First-principles data

We ran LAK on r2SCAN geometries on an In atom (with a share of the trapped electrons; neighbours O at 2.10, 2.21, 2.22 and 2.24 Å; nearest metal In at 2.80 Å; 4.08 Å from the defect) at interstitial H (charge -1; as a hydroxyl; nearest metals Ga at 2.4 Å, Ga at 2.5 Å, Zn at 2.5 Å, Ga at 2.6 Å and In at 2.7 Å) in amorphous InGaZnO4 cooled from the melt at 3 K/ps (remark: such values missed their lab check, which had only other elements; a learned potential made the glass; metals trap two of the electrons, and in HSE06 such forms are almost never as stable as charge +1; includes a lasting rearrangement of the glass; the sign means little, as η is near 1) and found that its quadrupole coupling C_Q of ¹¹⁵In is -247 MHz and its field-gradient asymmetry η is 0.91.